First-principles data

Formula, Space group, System, Theory, Remark, Result
Ga1 In1 O4 Zn1, R3m, point defect Al_Zn, HSE06, a further charge may be stable; this method missed its lab check, highest stable defect charge state 1 e; lowest stable charge state q 0.00 e
diamond cubic Si, Fd-3m, "point defect Os_i, charge +2, atom: Si with 4 Si at 2.34 to 2.40 Å and 1 Os at 2.44 Å, 2.4 Å from the defect", r²SCAN ΔSCF, "such values missed their lab check; one k-point can split like atoms by about 0.3 eV; the frozen core may make Si's shifts 10 to 20% too large; less sure, as charge may have moved towards the hole", Si 2p core-electron binding energy shift (ΔCEBE) relative to the pristine lattice 0.96 eV; final-state relaxation contribution to the Si 2p BE shift from the perfect-lattice value -0.28 eV
reaction Ru(acac)2(CO)2* → Ru(acac)2(CO)* + CO* on Ru(0001) precovered with 7.5 H per nm², -, "1.59 nm² cell, acac: acetylacetonate", harmonic transition-state theory on r²SCAN+rVV10//rev-vdW-DF2, "the same calculation in rev-vdW-DF2 missed its lab check on clean surfaces' barriers; any barrier to entering the layer is left out; may be too fast, as any rise to the separated fragments isn't counted", "log10(sr) at 300 °C, with sr the reactive sticking coefficient without blocking by the layer 0.0"
gaseous Fe(dmbd)(CO)2, -, "name: dicarbonyl(2,3-dimethylbutadiene)iron", ωB97M-V//ωB97X-D3(BJ), not checked against measurements, anion VDE 1.87 eV
amorphous In-Ga-Zn-O (In:Ga:Zn = 2:1:3), -, "O atom (bonded to 2 In and 1 Ga; 3.84 Å from the defect) at interstitial H (charge -1; as a hydroxyl; nearest metals Zn at 2.5 Å, Zn at 2.5 Å, Zn at 2.6 Å, In at 2.7 Å and In at 2.7 Å)", r2SCAN, "such values missed their lab check; a learned potential made the glass; metals trap two of the electrons, and in HSE06 such forms are almost never as stable as charge +1; includes a lasting rearrangement of the glass; the sign means little, as η is near 1", ¹⁷O quadrupolar coupling constant C_Q 4.70 MHz; electric-field-gradient (EFG) asymmetry η 0.92
methyl-functionalized amorphous SiO2 (model of SiOCH) with 2.8 Si-CH3/nm² and 1.4 OH/nm², -, "tricarbonyl(trimethylenemethane)ruthenium adsorbed on a full inhibitor layer of butylphosphonic acid (bound by BuPO3H2 + OH* → PC4H10O3* + H2O; 0.7 per nm²), A = 1.45 nm² per cell", HSE06-D3(BJ)//r²SCAN+rVV10, not checked against measurements; one patch of a glass that a learned potential made; the slab may have a lower form, molecular ΔE_ads (negative for binding) -0.66 eV
splitting of CHCHO* into co-products HCO* and CH* on the (111) face of nickel, -, -, rev-vdW-DF2, not checked against measurements, "surface reaction energy ΔE, each adsorbate in its own cell 0.09 eV"
SiH4 adsorbed on bare Co(0001), -, "coverage 1.19 per nm², reacted: split into SiH3 (on Co) and H (on Co), 1 Si-H bond opened", vdW-DF2, -, shortest bond from adsorbate Si to surface Co 2.29 Å
beta-Si3N4, -, "(P_Si–H_i) defect complex, charge +1, spin 1/2, about C1 symmetry, nucleus: H with 5 N at 2.41 to 2.75 Å and 3 Si at 2.66 to 2.70 Å, part of the defect and with the most spin", HSE06, this charge is never the stable one, smallest-magnitude principal value of the ¹H hyperfine tensor 1376 MHz; intermediate-magnitude principal value of the ¹H hyperfine tensor 1378 MHz; largest-magnitude principal value of the ¹H hyperfine tensor 1380 MHz
monoclinic Ga2O3, -, "point defect Cu_Ga, charge 0, spin 1, on the Ga site with 6 O at a mean 2.00 Å, about Cs symmetry, nucleus: O with 3 Ga at 1.87 to 2.08 Å and 1 Cu at 1.98 Å, 1.98 Å from the atom with the most spin", PBEsol on HSE06 geometries, -, isotropic ¹⁷O hyperfine constant A_iso -21.6 MHz; A_dip(¹⁷O) (A∥ = A_iso + 2A_dip) -13.5 MHz; local spin population from Voronoi analysis 0.161 electrons
monoclinic ZrO2, P21/c, "point defect S_O, O site type: 3 × Zr at mean 2.09 Å, spin polarization 1 μB at q = +1 and 0 μB at q = 0", r2SCAN, it has rearranged away from the named sites; one charge is never the lowest (negative U); the host also self-traps holes; such energies were too low in their lab check, "Eem for hole capture at q = 0 (vertical, if radiative) 0.08 eV; vertical valence-band-to-defect transition energy, initial charge +1 2.12 eV"
gas-phase reaction SbMe2(NCO) → SbMe2 + NCO, -, -, ωB97M-V//PBE0-D3(BJ), not checked against measurements, bond dissociation enthalpy at 298 K 339.6 kJ mol⁻¹; Gibbs free energy of reaction at 298 K and 1 bar 293 kJ mol⁻¹; Gibbs free energy of reaction at 500 K and 1 bar 259 kJ mol⁻¹; Gibbs free energy of reaction at 700 K and 1 bar 226 kJ mol⁻¹
α-AlF3(11-20), -, "ligand transfer F* + TiCl4 → Cl* + TiFCl3, which hands Cl to a top Al atom (originally bonded to 5 F), surface area of 1.39 nm² per cell", ωB97M-V//r²SCAN+rVV10, not checked against measurements; a ligand has nearly transferred in the adsorbed state, binding energy of the reactant on the surface before reaction (negative if bound) -1.54 eV
ordered Ga0.125Al0.875N, Cm, "point defect Fe_i, alloy with an ordered atomic arrangement", DD-RSH-CAM, a lower state may be missing; less sure for a partly filled d or f shell; this method missed its lab check, ε(3+/2+) − Ev 0.99 eV; Ec − ε(3+/2+) 5.00 eV; ε(2+/+) − Ev 3.02 eV; Ec − ε(2+/+) 2.96 eV; ε(+/0) − Ev 5.32 eV; Ec − ε(+/0) 0.67 eV
amorphous In-Ga-Zn-O (In:Ga:Zn = 1:1:4), -, "Zn atom (with a share of the trapped electrons; neighbours O at 1.94 and 2.06 Å; nearest metal Zn at 2.50 Å; 1.07 Å from the defect) at an O vacancy holding one H (charge -1; as H on metal; the missing O was bonded to 4 Zn; nearest metals Zn at 1.1 Å, Zn at 1.6 Å, Zn at 2.2 Å, Zn at 3.2 Å and Zn at 3.3 Å)", r2SCAN, "such values missed their lab check; a learned potential made the glass; metals trap two of the electrons, and in HSE06 such forms are almost never as stable as charge +1; includes a lasting rearrangement of the glass", C_Q(⁶⁷Zn) 39.7 MHz; electric-field-gradient (EFG) asymmetry η 0.68
atomic O adsorbed on Al-terminated RuAl(100) precovered with 16.7 O per nm², -, in-plane cell area 1.07 nm², rev-vdW-DF2, this method missed its lab check on clean surfaces; the surface itself rearranges; the layer rearranges into a lower form than its reference; the layer has a lower arrangement that the search missed, ΔEf [H2O(g)/H2(g) reference] -2.88 eV; adsorption energy relative to that on the clean surface (positive = destabilized) -1.78 eV